DFT results

| Crystal | Case | Method | Remark | Result |
|---|---|---|---|---|
| RhCl(CO) on O-precovered Rh(111) (7.9 O/nm²) | periodic surface cell of 1.01 square nanometres | r2SCAN+rVV10//rev-vdW-DF2 | the same calculation in rev-vdW-DF2 missed its lab check on clean surfaces; the layer rearranges into a higher form than its reference, and a lower one may exist; the search may have missed a lower arrangement of the layer; the slab's lower magnetic state isn't used | energy of formation from Rh(s), CH$_4$(g), H$_2$O(g), HCl(g) and H$_2$(g) 1.98 eV; change in adsorbate binding energy from the clean surface (positive = weakened, negative = strengthened) 1.61 eV |
| interstitial O in amorphous In-Zn oxide (In:Zn = 1:2) | at a site where it rests at charge 0 as a peroxide ion, with O bonded to In at 2.18 Å, In at 2.23 Å, In at 2.32 Å, and O bonded to Zn at 2.02 Å, Zn at 2.05 Å, Zn at 2.27 Å, Fermi level at the conduction band minimum, against ½O2 | r²SCAN | a learned potential made the glass; not checked against measurements, and a related check on crystals missed; one site in one model; includes a lasting rearrangement of the glass | defect formation energy, q = 0 0.61 eV |
| C vacancy near the SiO$_2$/4H-SiC(0001) and (000-1) interfaces | 0.6 Å into the 4H-SiC from interface 2, the C face, (000-1), of 4H-SiC against SiO2, at a site bonded to 4 Si, Fermi level at the VBM of 4H-SiC, against graphite | HSE06 | one site in one model; the defect moves or rebonds away from this site; not checked against measurements | formation energy (q = +2) 1.09 eV; formation energy (q = +1) 2.51 eV |
| Ni(CO) on δ-Ni$_2$Si(100), Ni-terminated, in the b < a < c axis setting | - | RPBE//rev-vdW-DF2 | the same calculation in rev-vdW-DF2 missed its lab check | ΔE$_{form}$ (ref. Ni(s), CH$_4$(g), H$_2$O(g), H$_2$(g)) 1.11 eV |
| Ti(N(CH3)2)2(C2H5)Cl adsorbed on Al-terminated γ-TiAl(110) | - | r2SCAN+rVV10//rev-vdW-DF2 | the same calculation in rev-vdW-DF2 missed its lab check; the slab's lower magnetic state isn't used | energy of formation from Ti(s), CH$_4$(g), NH$_3$(g), HCl(g) and H$_2$(g) 0.84 eV |
| CHCHCHCHCHC on the (111) surface of nickel | - | r2SCAN+rVV10//rev-vdW-DF2 | the same calculation in rev-vdW-DF2 missed its lab check | formation energy relative to CH$_4$(g) and H$_2$(g) 6.73 eV |
| Ru(CO)3 adsorbed on Ru(10-11) | - | optB88-vdW//rev-vdW-DF2 | the same calculation in rev-vdW-DF2 missed its lab check; a ligand is bound by another atom than usual | ΔE$_{form}$ (ref. Ru(s), CH$_4$(g), H$_2$O(g), H$_2$(g)) 3.21 eV |
| surface-bound NH on silicon-terminated TaSi$_2$(10$\bar{1}$2) | - | rev-vdW-DF2 | this method missed its lab check; the surface itself rearranges | formation energy relative to NH$_3$(g) and H$_2$(g) -1.12 eV |
| one F atom replacing one O atom in amorphous In-Ga-Zn oxide (In:Ga:Zn atomic ratio 2:3:1) | O site, originally CN = 3 with r(O–Ga) = 1.85, 2.02 Å and r(O–In) = 2.09 Å, E$_C$ − E$_F$ = 0, w.r.t. ½F$_2$ and ½O$_2$ | HSE06 (relaxed in HSE06) | a learned potential made the glass; not checked against measurements; one site in one model | defect formation energy, q = +1 -1.53 eV; defect formation energy, q = -1 0.92 eV |
| interstitially incorporated O$_2$ molecule in amorphous gallium-zinc oxide (Ga:Zn molar ratio of 1:2) | void-adjacent site where it sits as triplet O$_2$ in charge state 0, neither O bonded to a metal, E$_F$ at the CBM, relative to O$_2$ gas | HISS | a learned potential made the glass; not checked against measurements, and a related check on crystals missed; without dispersion; one site in one model; includes a lasting rearrangement of the glass | defect formation energy, q = -1 -0.92 eV; defect formation energy, q = -2 -1.80 eV |
| Al(CH$_3$)$_2$ adsorbed on Al$_3$Sc(111) exposing both Al and Sc atoms | - | RPBE//rev-vdW-DF2 | the same calculation in rev-vdW-DF2 missed its lab check | energy of formation from Al(s), CH$_4$(g) and H$_2$(g) 0.91 eV |
| interstitial O in amorphous InGaZnO4 | at a site where it rests at charge 0 as a peroxide ion, with O bonded to Zn at 1.94 Å, In at 2.19 Å, and O bonded to In at 2.16 Å, In at 2.20 Å, In at 2.30 Å, Fermi level at the conduction band minimum, against ½O2 | r²SCAN | a learned potential made the glass; not checked against measurements, and a related check on crystals missed; a single hole may be bound too weakly; one site in one model | defect formation energy, q = -1 0.10 eV |